Calculated properties

| crystal | symmetry | functional | remark | result | experimental value |
|---|---|---|---|---|---|
| CsBiIn2Br6 | R3, rhombohedral | PET-OMat-S (machine-learned potential) | - | stiffness matrix element C44 3.61 GPa; νH 0.416 | - |
| Pt4Ta3Nb | I4/mmm | PET-MAD-S 1.6 (machine-learned potential) | - | stiffness matrix element C44 130.5 GPa; νH 0.286; longitudinal wave speed cL in a polycrystal 4.596 km s⁻¹; aggregate shear-wave velocity VS 2.517 km s⁻¹; Debye temperature from elastic constants 330.4 K | - |
| ZrVBr6 | P-31m | PET-OMat-S+D3(BJ) (machine-learned potential) | - | stiffness matrix element C44 0.85 GPa; maximum phonon frequency at Γ (simulation cell) 274.6 cm^-1; νH 0.330 | - |
| GaPbO3 | P-31m, trigonal | MACE-MPA-0 (machine-learned potential) | - | stiffness matrix element C44 4.49 GPa; νH 0.261; longitudinal wave speed cL in a polycrystal 2.849 km s⁻¹; aggregate shear-wave velocity VS 1.621 km s⁻¹; Debye temperature from elastic constants 207.2 K | - |
| RbICl2 | P6_3/mmc, hexagonal | optB88-vdW | - | stiffness matrix element C44 -1.31 GPa | - |
| CaAg2Ga | R-3m, rhombohedral | PET-OMAD-S (machine-learned potential) | - | stiffness matrix element C44 19.55 GPa; νH 0.289; longitudinal wave speed cL in a polycrystal 3.429 km s⁻¹; aggregate shear-wave velocity VS 1.869 km s⁻¹; Debye temperature from elastic constants 226.1 K | - |
| Sc6TaO12 | R-3, rhombohedral | MACE-MPA-0 (machine-learned potential) | - | stiffness matrix element C44 76.47 GPa; νH 0.309; longitudinal wave speed cL in a polycrystal 7.312 km s⁻¹; aggregate shear-wave velocity VS 3.846 km s⁻¹; Debye temperature from elastic constants 561.6 K | - |
| TaNbAu2 | P4/mmm, tetragonal | DFT-PBEsol | - | stiffness matrix element C44 128.5 GPa; free-carrier plasma energy averaged over all directions 6.697 eV; ab-plane unscreened plasma frequency 7.325 eV; Drude plasma frequency for light polarized along c 5.219 eV; orientationally averaged ρλ figure of merit 7.177 10⁻¹⁶ Ω m²; basal-plane ρλ 5.856 10⁻¹⁶ Ω m² | - |
| Cd2Al2Se5 | P-3m1, trigonal | rVV10 | - | stiffness matrix element C44 12.19 GPa; νH 0.309 | - |
| Ba2CaBi2 | P-3m1, trigonal | DFT-PBEsol | - | stiffness matrix element C44 13.22 GPa; maximum phonon frequency at Γ (simulation cell) 122.1 cm^-1; Ba3Bi2–Ca3Bi2 mixing energy (P-3m1 endmembers as reference) 50.71 meV per atom; νH 0.346; longitudinal wave speed cL in a polycrystal 2.580 km s⁻¹; aggregate shear-wave velocity VS 1.252 km s⁻¹ | - |
| Na2TeO4 | I-42m, tetragonal | SevenNet-0+D3(BJ) (machine-learned potential) | - | stiffness matrix element C44 4.64 GPa; νH 0.398; longitudinal wave speed cL in a polycrystal 3.081 km s⁻¹; aggregate shear-wave velocity VS 1.267 km s⁻¹; Debye temperature from elastic constants 160.0 K | - |
| zircon-type ZrSiO4 | - | PET-OMAD-S (machine-learned potential) | - | stiffness matrix element C44 101.4 GPa; νH 0.297; longitudinal wave speed cL in a polycrystal 8.603 km s⁻¹; aggregate shear-wave velocity VS 4.622 km s⁻¹; Debye temperature from elastic constants 692.9 K | C44 = 113.3 GPa (zircon), Poisson's ratio = 0.25 (zircon, 298 K), longitudinal speed of sound = 8.935 km/s (zircon, single crystal, 298 K, Hill average from single-crystal elastic constants, ultrasonic pulse), transverse speed of sound = 4.828 km/s (zircon, single crystal, 298 K, Hill average from single-crystal elastic constants, ultrasonic pulse), Debye temperature = 725 K (zircon, from elastic constants) |
| Zn2Si | Fm-3m, cubic | DFT-PBEsol | - | stiffness matrix element C44 31.18 GPa; νH 0.368; longitudinal wave speed cL in a polycrystal 4.675 km s⁻¹; aggregate shear-wave velocity VS 2.138 km s⁻¹; Debye temperature from elastic constants 282.6 K | - |
| HgGaAsS | R3m, rhombohedral | DFT-PBEsol | - | stiffness matrix element C44 26.55 GPa; νH 0.302; longitudinal wave speed cL in a polycrystal 3.950 km s⁻¹; aggregate shear-wave velocity VS 2.103 km s⁻¹; Debye temperature from elastic constants 243.1 K | - |
| Y3LiAl2 | P4/mmm | DFT-HSE06 | - | stiffness matrix element C44 50.61 GPa; νH 0.203; longitudinal wave speed cL in a polycrystal 5.064 km s⁻¹; aggregate shear-wave velocity VS 3.092 km s⁻¹; Debye temperature from elastic constants 351.5 K | - |
| Ti4GaC2Se | P-6m2, hexagonal | SevenNet-l3i5 (machine-learned potential) | - | stiffness matrix element C44 74.35 GPa; νH 0.272; longitudinal wave speed cL in a polycrystal 6.602 km s⁻¹; aggregate shear-wave velocity VS 3.693 km s⁻¹; Debye temperature from elastic constants 511.8 K | - |
| Ti2SiN | R3m, rhombohedral | SevenNet-l3i5 (machine-learned potential) | - | stiffness matrix element C44 90.10 GPa; νH 0.299; longitudinal wave speed cL in a polycrystal 8.004 km s⁻¹; aggregate shear-wave velocity VS 4.285 km s⁻¹; Debye temperature from elastic constants 613.8 K | - |
| In4TeSeS2 | R3m, rhombohedral | rVV10 | - | stiffness matrix element C44 8.94 GPa; νH 0.298 | - |
| Lu2PtAg | P4/mmm | PET-OMat-S (machine-learned potential) | - | stiffness matrix element C44 40.63 GPa; νH 0.321; longitudinal wave speed cL in a polycrystal 3.261 km s⁻¹; aggregate shear-wave velocity VS 1.676 km s⁻¹; Debye temperature from elastic constants 201.4 K | - |
| Sr2NiCuAs2 | P-6m2, hexagonal | SevenNet-l3i5 (machine-learned potential) | - | stiffness matrix element C44 26.24 GPa; νH 0.285; longitudinal wave speed cL in a polycrystal 4.201 km s⁻¹; aggregate shear-wave velocity VS 2.304 km s⁻¹; Debye temperature from elastic constants 272.0 K | - |
| AgNi2Co3 | P4/mmm, tetragonal | EAM (force field) | doubtful: it relaxed to a cell whose proportions differ from the given one's by over 8% | stiffness matrix element C44 87.60 GPa; νH 0.343; longitudinal wave speed cL in a polycrystal 4.947 km s⁻¹; aggregate shear-wave velocity VS 2.417 km s⁻¹; Debye temperature from elastic constants 351.8 K | - |
| Ga2SiS | I-42d, tetragonal | MACE-MPA-0 (machine-learned potential) | - | stiffness matrix element C44 31.03 GPa; maximum phonon frequency at Γ (simulation cell) 311.4 cm^-1; νH 0.311; longitudinal wave speed cL in a polycrystal 5.122 km s⁻¹; aggregate shear-wave velocity VS 2.682 km s⁻¹; Debye temperature from elastic constants 319.3 K | - |
| Cd3Zn3S4Te2 | P3m1, trigonal | PET-OMat-S (machine-learned potential) | - | stiffness matrix element C44 15.93 GPa; νH 0.327; longitudinal wave speed cL in a polycrystal 3.949 km s⁻¹; aggregate shear-wave velocity VS 2.001 km s⁻¹; Debye temperature from elastic constants 224.8 K | - |
| Ga3NPSb | P3m1 | PET-MAD-S 1.6 (machine-learned potential) | - | stiffness matrix element C44 34.63 GPa; νH 0.332; longitudinal wave speed cL in a polycrystal 4.651 km s⁻¹; aggregate shear-wave velocity VS 2.334 km s⁻¹; Debye temperature from elastic constants 288.4 K | - |
| CdHgMn2Te4 | P3m1 | PET-OMat-S (machine-learned potential) | not the ground state | stiffness matrix element C44 10.62 GPa; νH 0.348; longitudinal wave speed cL in a polycrystal 2.995 km s⁻¹; aggregate shear-wave velocity VS 1.445 km s⁻¹; Debye temperature from elastic constants 148.8 K | - |
| Mg2ZrCu | I4/mmm, tetragonal | EAM (force field) | - | stiffness matrix element C44 52.95 GPa; νH 0.340; longitudinal wave speed cL in a polycrystal 5.218 km s⁻¹; aggregate shear-wave velocity VS 2.572 km s⁻¹; Debye temperature from elastic constants 322.8 K | - |
| HfNi2Ge | P6_3/mmc, hexagonal | MACE-MPA-0 (machine-learned potential) | - | stiffness matrix element C44 78.28 GPa; νH 0.288; longitudinal wave speed cL in a polycrystal 5.168 km s⁻¹; aggregate shear-wave velocity VS 2.821 km s⁻¹; Debye temperature from elastic constants 386.3 K | - |
| CsZn4P2As | P4/mmm | DFT (LDA) | - | stiffness matrix element C44 24.36 GPa; νH 0.257; longitudinal wave speed cL in a polycrystal 3.966 km s⁻¹; aggregate shear-wave velocity VS 2.267 km s⁻¹; Debye temperature from elastic constants 273.0 K | - |
| LiInS2 | R-3m, rhombohedral | MACE-MPA-0+D3(BJ) (machine-learned potential) | - | stiffness matrix element C44 37.36 GPa; νH 0.237; longitudinal wave speed cL in a polycrystal 5.352 km s⁻¹; aggregate shear-wave velocity VS 3.143 km s⁻¹; Debye temperature from elastic constants 395.1 K | - |
| Hf2NiAu | P4mm, tetragonal | SevenNet-0 (machine-learned potential) | - | stiffness matrix element C44 17.85 GPa; νH 0.435; longitudinal wave speed cL in a polycrystal 3.758 km s⁻¹; aggregate shear-wave velocity VS 1.274 km s⁻¹; Debye temperature from elastic constants 164.6 K | - |
| AgAsN2 | I-42d | DFT-PBEsol | - | stiffness matrix element C44 51.68 GPa; maximum phonon frequency at Γ (simulation cell) 812.4 cm^-1; νH 0.361; longitudinal wave speed cL in a polycrystal 5.467 km s⁻¹; aggregate shear-wave velocity VS 2.548 km s⁻¹; Debye temperature from elastic constants 366.6 K | - |
| LiRhS2 | R-3m, rhombohedral | PET-MAD-S 1.6 (machine-learned potential) | - | stiffness matrix element C44 27.81 GPa; νH 0.292; longitudinal wave speed cL in a polycrystal 5.047 km s⁻¹; aggregate shear-wave velocity VS 2.733 km s⁻¹; Debye temperature from elastic constants 361.4 K | - |